Simulation summary

formula, symmetry, theory, remark, result
IrGeTe4, "P2/m, No. 10", rVV10, -, density of states within about 0.2 eV of the Fermi level 0.447 states/eV per atom; shear modulus (Hill average) 27.85 GPa; Young's modulus (Hill average) 71.29 GPa; Poisson's ratio (Hill average) 0.280; longitudinal speed of sound in a polycrystal 3.398 km/s; transverse speed of sound in a polycrystal 1.879 km/s
RuCeSbO, "P4/nmm, No. 129", MACE-MPA-0 (machine-learned potential), -, volume 18.7 Å³/atom
CoWGe, "Pnma, No. 62", SevenNet-l3i5 (machine-learned potential), doubtful: it relaxed to a cell whose proportions differ from the given one's by over 8%, bulk modulus 230 GPa
C5H2BrI2N, "P21/c, No. 14", HSE06+D3(BJ), -, calculated smallest direct gap 3.940 eV